| compound | case | theory | shortest adsorbate-to-substrate N–Rh bond distance [Å] | longest N-H bond length in the adsorbate [Å] | nitrogen–nitrogen bond length in the adsorbate [Å] |
|---|---|---|---|---|---|
| NHNH adsorbed on Rh(111) with an F precoverage of 11.9 nm⁻² | periodic surface cell of 1.01 square nanometres | rev-vdW-DF2 | 2.05 | 1.09 | 1.20 |